First-principles data

Within r2SCAN, BaCo2P2 (space group I4/mmm) is found to have an interband part of Im ε(ω) at a photon energy of 0.5 eV of 21, an interband part of Im ε(ω) at a photon energy of 0.75 eV of 20, an interband part of Im ε(ω) at a photon energy of 1 eV of 13, an interband part of Im ε(ω) at a photon energy of 1.25 eV of 15, an interband part of Im ε(ω) at a photon energy of 1.5 eV of 13 and an interband part of Im ε(ω) at a photon energy of 2 eV of 10.

Within r2SCAN+U+rVV10, (NH4)2Mn3(P2O7)2·2H2O (space group P21/c) is found to have a P 3p electron count per atom (filled states) of 1.1, an occupied P 3p band center relative to the valence band maximum of -6.51 eV, an O 2p electron count per atom (filled states) of 5.1 and an occupied O 2p band center relative to the valence band maximum of -4.34 eV.